Calculated properties

PBE+D3(BJ) run on InGaSe₂ (#164), freestanding sheet, 4 layers finished: ionization potential = 5.1 eV
vdW-DF-cx run on zinc-blende GaN, (1 1 0)-oriented surface, 6.4 Å film finished: ionization potential = 5.9 eV [lab value: GaN (P63mc): ionisation energy = 7.5 eV (p-type; sum of electron affinity and band gap)]